Simulation summary

r2SCAN+rVV10 predicts that rearranged bare β-Si₃N₄(0001) after chlorine adsorption to a coverage of 4.0 nm⁻² (1.50 nm² cell) (remark: a rebuilt layer, which a real surface needn't reach; from a provisional projection) has a mean ICOHP per Cl-Si bond, added Cl with 1 Si neighbors of -7.97 eV and a mean ICOBI per Cl–Si bond, added Cl with 1 Si neighbors of 0.90.